| Crystal | Symmetry | System | Functional | Remark | Result |
|---|---|---|---|---|---|
| diamond cubic Si | Fd-3m | N on Si's site next to Sb on Si's site, charge 0, atom: Sb with 3 Si at 2.54 to 2.55 Å and 1 N at 3.06 Å, part of the defect | PBEsol ΔSCF on r2SCAN geometries | such values missed their lab check, which had only other elements; one k-point can split like atoms by about 0.3 eV | ΔE_B(Sb 3d) relative to Sb_Si (q = +1) -1.07 eV |
| MoCp(CO)2(NO) adsorbed on Mo(111) | - | - | optB88-vdW//rev-vdW-DF2 | the same calculation in rev-vdW-DF2 missed its lab check | binding energy to the surface (negative if bound) -5.32 eV; formation energy with Mo(s), CH₄(g), H₂O(g), NH₃(g) and H₂(g) as reference species 6.10 eV |
| silicon–carbon bond rupture by HF together with a second HF in water for the Si(OH)₃–CH₃ cluster representing a low-k organosilicate | - | 3 further explicit waters, etchant at 1 mol/L, its parts already together, an alternative to the lowest path found, dissociative path | DLPNO-CCSD(T)/CBS//B3LYP-D4 plus ωB97M-V/SMD solvation | this method missed its lab check; rough, as a constrained structure stands in for a saddle | ΔG‡ at 25 °C (maximum rise in G from the reactants or any prior minimum) 183.6 kJ mol⁻¹ |
| tetragonal Ir₄YB₄ | No. 86 | r2SCAN structure | PBEsol + Boltzmann transport with a constant mean free path | the same calculation in r2SCAN missed its lab check; so anisotropic that a polycrystal's value can lie far from the mean | ordinary Hall effect (OHE) coefficient in a weak a-axis magnetic field at 295 K (negative for electrons) 4.11 ×10⁻¹⁰ m³/C; R_H (ordinary, B → 0, B ∥ c, T = 295 K, negative if electron-like) -4.06 ×10⁻¹⁰ m³/C; ordinary ⟨R_H⟩ (295 K, B → 0, orientation average) 1.39 ×10⁻¹⁰ m³/C |
| gas-phase abstraction Ir(MeCp)(cod) + H → Ir(cyclo[C(CH2)CHCHCHCH])(cod) + H2 | - | cod: 1,5-cyclooctadiene | ωB97X-D3(BJ) | - | q_Hirshfeld(Ir) in product 1 0.20 e; distance between the two newly bonded H atoms in the second product 0.76 Å; Mayer bond order (MBO) of the H–H bond formed in the second product 1.00 |
| Al(111) surface carrying 1.2 adsorbed hydrogen atoms per nm², with no termination before adsorption | - | 0.83 nm² cell | r2SCAN+rVV10 | - | number of broken back bonds per cell 0.0 |
| clean W(110) surface | - | reaction [C7H7N]H* + HfCl4 → [C7H7N]HfCl3* + HCl at a full inhibitor layer of p-toluidine (bound by toluidine → C7H8N* + ½ H2; 2.0 per nm²), 1.48 nm² cell, gas at 10 Pa | transition-state theory on optB88-vdW//r2SCAN+rVV10 | not checked against measurements; with estimated vibrations | log10 of the net rate per site in s⁻¹ at 150 °C, for this reaction in the absence of competing ones -7.6; log10 of the net rate per site in s⁻¹ at 250 °C, for this reaction in the absence of competing ones -5.7; log10 of the net rate per site in s⁻¹ at 350 °C, for this reaction in the absence of competing ones -5.0 |
| transition state 1 of the Si(GeH₃)₂(OH)-GeH₃ + HF₂⁻ reaction in water (Si–Ge scission, cluster model of SiGe) | - | 3 further explicit waters, etchant at 1 mol/L, associative path; at this point: Si-F forms and 2 H transfers | ωB97M-V/SMD//B3LYP-D4 | - | WBI of the Si–Ge bond to the leaving group 0.85; IAO partial charge of the central Si 0.76 e; IAO charge on the leaving Ge 0.08 e; Wiberg bond index of the forming Si–F bond 0.19 |
| trigonal Al₃Pd₂ | No. 164 | randomly distributed substitutional Pd on Al sites, 6.0 per 100 lattice sites, or 10% of the Al sites | r2SCAN on PBEsol geometries | - | density of states at the Fermi level 0.30 states/(eV atom) |
| a-Si₃N₄ surface bearing 4.3 NH₂ groups and 4.3 NH groups per nm² | - | reaction N-H* + Ru(EtCp)(dmpd) → N-Ru(dmpd)* + EtCpH (Ru(EtCp)(dmpd) = (2,4-dimethylpentadienyl)(ethylcyclopentadienyl)ruthenium) at a full inhibitor layer of acetylacetone (enol) (bound by Hacac + NH2* → C5H7O2* + NH3; 3.4 per nm²), less one molecule per cell,, 1.16 nm² cell, gas at 10 Pa | transition-state theory on r2SCAN+rVV10 | not checked against measurements; a spectator ligand has slipped on or left its metal; crowded by its periodic images; its edge-sharing tetrahedra may be unusually reactive; one patch of a glass that a learned potential made; the slab has a lower form; with estimated vibrations | log10 of the net rate per site in s⁻¹ at 150 °C, for this reaction in the absence of competing ones -33.5; log10 of the net rate per site in s⁻¹ at 250 °C, for this reaction in the absence of competing ones -27.6; log10 of the net rate per site in s⁻¹ at 350 °C, for this reaction in the absence of competing ones -23.6 |
| metal-insulator-metal stack of monoclinic (010) ZrO₂ with (001) TiN electrodes and an additional oxygen dose of 5.5 × 10¹⁴ atoms/cm² | - | O atom (bonded to 1 H at 1.02 Å, 1 Ti at 2.02 Å and 1 Zr at 2.06 Å; bonded to the added H; 2.0 Å into the monoclinic ZrO2(010) from the electrode's outer plane) at H on O's site (2.0 Å into the monoclinic ZrO2(010) from the electrode's outer plane) in a stack | PBEsol ΔSCF on r2SCAN geometries | atoms' shifts narrowly missed their lab check; one small model of the interface; includes a wider rearrangement of the stack; atoms move off their sites; the oxide's binding energies are probably too high | BE(O 1s) from the Fermi level after calibration against a single measured line 530.96 eV |
| InGaZnO4 (R3m) with Nb on 25% of the Zn sites (3.1×10²¹ cm⁻³) | - | crystal with Ga and Zn in separate layers, periodic array of neutral dopants, at the undoped r2SCAN lattice, no spin-orbit coupling | HSE06 on r2SCAN geometries | not checked against measurements; the valence band edge is ill-defined | shift of the lowest majority-spin VBM-derived level upon doping -2.193 eV; spectral weight w of the lowest-lying sublevel of the majority-spin valence-band edge 9 %; energy of the second-lowest majority-spin VBM-derived level relative to the undoped VBM -1.021 eV; majority-spin spectral weight carried by the second-lowest level arising from the splitting of the valence band maximum (VBM) 26 %; shift on doping of the third-lowest level into which the valence band edge splits (majority spin) -0.775 eV; spectral weight of the third-lowest level into which the valence band edge splits (majority spin) 9 % |
| gaseous MnO2 | - | name: manganese dioxide | PBE0-D3(BJ)//ωB97X-D3(BJ) | not checked against measurements; the double hybrid and the other functionals disagree; a ground state's spin is unsure | adiabatic ionization potential 10.31 eV |
| O at an interstitial site in amorphous In-Ga oxide (In:Ga = 3:1 at. ratio) | - | at a site where it rests at charge 0 as a peroxide ion, with O bonded to In at 2.16 Å, In at 2.25 Å, In at 2.45 Å, and O bonded to Ga at 2.01 Å, In at 2.10 Å, Fermi level at the conduction band minimum, against ½O2 | HISS | a learned potential made the glass; not checked against measurements, and a related check on crystals missed; a single hole may be bound too weakly; one site in one model; a lower form of another sort isn't counted | E_f (q = -1) 0.64 eV |
| SiCl4 adsorbed on GaAs(100)-(2×2), ending in As-S pairs | - | coverage 0.78 per nm², intact | HSE06-D3//r2SCAN+rVV10 | not checked against measurements | ΔE_ads (negative means binding) -0.71 eV |
| Pca2₁ Hf₀.₅Zr₀.₅O₂ with 6.25% Sb on cation sites, compensated by vacancies on 1.56% of O sites | - | stress-free, one quasi-random Hf15Zr15Sb2O63 cell, uniform polarization reversal through the tetragonal structure | r2SCAN+rVV10 | not checked against measurements; the tetragonal structure is distorted | ferroelectric switching barrier 55.8 meV per formula unit; energy of the switched state relative to the initial state, with the dopant sites unchanged 36.5 meV per formula unit; half the switched polarization along c 45.9 μC/cm² |
| a rearranged form of amorphous HfO2 with F, after adsorbing 6.7 HF per nm² | - | 1.20 nm² cell | r2SCAN+rVV10 | a rebuilt layer, which a real surface needn't reach; from a provisional projection; one patch of a glass that a learned potential made | ICOHP before modification, averaged over the intact back bonds to the F and O neighbors of surface Hf that goes on to bind 1 added F -4.50 eV; average ICOHP of intact back bonds to F and O after modification, for surface Hf bonded to 1 added F -4.64 eV |
| CHCCH adsorbed on Ir(111) | - | - | RPBE//rev-vdW-DF2 | the same calculation in rev-vdW-DF2 missed its lab check | E_f (vs. CH₄(g), H₂(g)) 4.12 eV |
| gas-phase dissociative electron attachment e⁻ + SiMe2(OSiMe3)2 → SiMe2(OSiMe3)⁻ + OSiMe3 | - | parent molecule: octamethyltrisiloxane | B2GP-PLYP-D3(BJ)//ωB97X-D3(BJ) | not checked against measurements | thermochemical threshold at 0 K 5.15 eV |
| clean tungsten (110) versus OH-terminated amorphous SiO₂ (4.1 OH/nm²) | - | initial uptake of HfCl4 after the inhibitor N,N-dimethylaniline (100 Pa; a layer with a one-molecule gap in each cell wherever it stays), precursor at 10 Pa | transition-state theory on optB88-vdW//r2SCAN+rVV10 (no better than guessing on published processes) | r2SCAN+rVV10 missed its lab check on sticking probabilities; first steps on ideal surfaces, not a film's selectivity; one patch of a glass that a learned potential made; the slab has a lower form; this approach missed its lab check on selectivity; uptake on W(110) may be too high | log10 of the W(110)/SiO₂ uptake rate ratio at 150 °C 0.0; log10 of the W(110)/SiO₂ uptake rate ratio at 250 °C 0.0; log10 of the W(110)/SiO₂ uptake rate ratio at 350 °C 0.1 |
| CHNH adsorbate on the Hf/N-terminated HfN(100) facet | - | - | optB88-vdW//rev-vdW-DF2 | the same calculation in rev-vdW-DF2 missed its lab check; the program warned about an electronic state | formation energy relative to CH₄(g), NH₃(g) and H₂(g) 0.74 eV |
| the Σ7 (21-30) twin boundary in WC-type MoP | - | - | DFT-r2SCAN | not checked against measurements | specific grain boundary energy 1.171 J/m^2; area-normalised excess volume 0.14 Å |
| Cl at the coincidence interface of Cu(111) with β-Si3N4(0001) | - | one solute atom per 0.50 nm², matched at 9:1 surface cells, rotated by 0°, Si3N4 strained by -0.3% and -0.3% | RPBE | not checked against measurements; an idealized interface, with no sites tried inside the Si3N4 | solute segregation energy to the lowest-energy site from a substitutional site in bulk Cu (negative if bound) -1.67 eV |
| gas-phase reaction Ga(vinyl)3 → Ga(vinyl)2 + vinyl | - | - | CCSD(T)//PBE0-D3(BJ) | not checked against measurements | BDE at 298 K 362.3 kJ mol⁻¹ |
| the reaction SiBrI2* → SiI2* + Br* on Si-terminated NbSi2(10-12) | - | - | harmonic transition-state theory on rev-vdW-DF2 | this method missed its lab check on barriers | log10 of the forward rate constant in s⁻¹ at 200 °C 9.6; log10 of the forward rate constant in s⁻¹ at 300 °C 10.1; log10 of the forward rate constant in s⁻¹ at 400 °C 10.4 |
| amorphous Ga2O3 | - | Ga atom (neighbours O at 1.83, 1.86, 1.88 and 1.95 Å; nearest metal Ga at 3.00 Å; 1.92 Å from the defect) at an O vacancy (charge +2; the missing O was bonded to 4 Ga; nearest metals Ga at 1.9 Å, Ga at 2.1 Å, Ga at 2.4 Å, Ga at 2.6 Å and Ga at 3.1 Å) | LAK ΔSCF on r2SCAN geometries | not checked against measurements; a learned potential made the glass; without the cell's charged background, about 0.2 eV higher per unit of positive charge | E_B(Ga 2p) − ⟨E_B(Ga 2p, defect-free film)⟩ 0.43 eV |
| B4 ZnO | - | N interstitial (Nᵢ), in its lowest form at each charge | DD-r2SCAN | not checked against measurements | relaxation volume in charge state 0 11.6 Å^3; formation energy sensitivity to equibiaxial tensile strain in the (001) plane for the defect with charge 0, ∂E_form/∂ε -128 meV/%; lowest slope of formation energy vs. tensile strain among defect orientations, uniaxial stress along [100], charge 0 -47 meV/%; highest slope of formation energy vs. tensile strain among defect orientations, uniaxial stress along [100], charge 0 -12 meV/% |
| wurtzite AlN co-doped with Zn (16.7% of cation sites) and Zr (16.7% of cation sites) | - | (0001) film at -3% biaxial strain, one quasi-random Al32Zn8Zr8N48 cell | DFT-r2SCAN | not checked against measurements | ε_⊥^S (static, E ⊥ c) 9.95; static dielectric tensor component ε_33 at fixed strain 12.68 |
| CoCp2 adsorbed on hydroxylated anatase TiO2(001), with 4.7 terminal OH per nm² | - | coverage 0.78 per nm², intact | r2SCAN+rVV10 | the gap nearly closes, so it's sensitive to the cell and method; the real surface's reconstruction is left out | minimum nonbonded H(ads)···Ti(surf) distance 2.94 Å; largest Co-C bond length change upon adsorption -0.095 Å; largest-magnitude change in C-C bond length on adsorption (signed) 0.019 Å |
| gas-phase dissociative electron attachment e⁻ + InBr3(py) → InBr2(py)⁻ (as loosely held pieces) + Br | - | py: pyridine | ωB97M-V//ωB97X-D3(BJ) | not checked against measurements | thermochemical threshold at 0 K 0.72 eV |
| gas-phase DEA reaction YOF + e⁻ → YF + O⁻ | - | - | PBE0-D3(BJ)//ωB97X-D3(BJ) | not checked against measurements | thermochemical threshold at 0 K 4.86 eV |
| the gas-phase dissociative electron attachment e⁻ + AlMe3(OMe2) → AlMe2(OMe2)⁻ (as loosely held pieces) + CH3 | - | - | r2SCAN-D4//ωB97X-D3(BJ) | not checked against measurements | thermochemical threshold at 0 K 3.19 eV |